Computed values

wurtzite indium phosphide (P6_3mc), (10-10)-oriented surface, 7.2 Å thick film | HSE | electron affinity 3.64 eV; vs measured: InP (F-43m): electron affinity = 4.4 eV (300 K)
CuPt-ordered In0.5Ga0.5Sb, (11-20)-oriented surface, 6.8 Å thick film | HSE | electron affinity 4.34 eV
tetragonal NbWC (P4/nmm), tantalum-for-niobium substitution (Ta_Nb), 1 in every 8 substituted | MACE-MPA-0 (machine-learned potential) | substitution energy -0.18 eV
cubic palladium diselenide (PdSe2) (Pa-3), arsenic-for-selenium substitution (As_Se), 1 in every 16 substituted | PW91 | density of states within about 0.4 eV of the Fermi level 0.542 states/eV per atom
hexagonal TiSiC2 (P6_3mc) | GGA-PBEsol | bulk modulus 187 GPa
trigonal Au3AgIn (P3m1), tin-for-indium substitution (Sn_In), 1 in every 6 substituted | LAK | density of states within about 0.4 eV of the Fermi level 0.349 states/eV per atom
orthorhombic Ta2S5 (Pmmn), (010)-oriented surface, 22.5 Å thick film | GGA-PBEsol | mean distance to the nearest neighbour 2.266 Å | distance between the film's outermost nuclei 20.59 Å | shortest distance between two atoms 2.160 Å
cubic boron arsenide, (110)-oriented surface, 15.3 Å thick film | PBE+D3(BJ) (remark: doubtful: it includes the strain energy of another functional's geometry) | surface energy 1.83 J/m2
GaAlN2 (P3m1), (11-20) surface, 7.9 Å film | PBE0@PBE | computed smallest direct gap 4.010 eV
cubic trivanadium silicide, neutral silicon vacancy (Vac_Si), supercell of 32 atoms, under silicon-rich conditions | MACE-MPA-0 (machine-learned potential) | defect formation energy 4.40 eV
2H-molybdenum diselenide (P6_3/mmc), antimony-for-molybdenum substitution (Sb_Mo), 1 in every 8 substituted | r²SCAN+D3(BJ) | net spin moment of the cell 1.001 μB | largest spin moment on one atom 0.297 μB
rhombohedral CsBe2BO3F2 (R32), neutral cesium self-interstitial (Cs_i), 36-atom simulation cell, with respect to the elemental phases | r²SCAN (remark: doubtful: it includes the strain energy of another functional's geometry) | defect formation energy 2.93 eV